First-principles data

GaPd6Mg (P4/mmm, #123); PBEsol; second-order elastic constant C33: 202.4 GPa; second-order elastic constant C44: 75.49 GPa; Voigt-Reuss-Hill Poisson ratio ν_VRH: 0.376; polycrystalline longitudinal elastic wave velocity v_l: 4.688 km/s; polycrystalline transverse sound velocity: 2.091 km/s; Θ_D (elastic): 287.1 K
omega-tungsten diboride; PBEsol; second-order elastic constant C33: 714.4 GPa; second-order elastic constant C44: 240.2 GPa; Voigt-Reuss-Hill Poisson ratio ν_VRH: 0.221; polycrystalline longitudinal elastic wave velocity v_l: 7.180 km/s; polycrystalline transverse sound velocity: 4.299 km/s; Θ_D (elastic): 679.4 K